Computed values

* K3Au3Sb2 in R-3m, O on Sb's site: r2SCAN+rVV10 with HSE06 band edges transition level ε(0/+1) measured from the VBM 0.97 eV, transition level ε(0/+1) measured down from the CBM 0.42 eV, transition level ε(−1/0) measured from the VBM 1.03 eV, transition level ε(−1/0) measured down from the CBM 0.37 eV
* monoclinic Ca2PtRhO6 in C2/m, monoclinic, (101) face, terminated by 2 O over O: r2SCAN outward relaxation of surface O atoms relative to the slab center -0.04 Å
* ferroelectric orthorhombic HfO2, Al-Ta pair (Al_Hf–Ta_Hf): r2SCAN (remark: the host may rearrange around Al_Hf(+1)) binding energy of the complex (isolated defects minus complex) for (Al_Hf-Ta_Hf)^{+2} from Al_Hf^{+1} + Ta_Hf^{+1} 0.20 eV
* Li4Ca2MgSi2N6 in C2/m, (001) surface, ending in Li2Si over N: r2SCAN surface formation energy 1.26 J m⁻²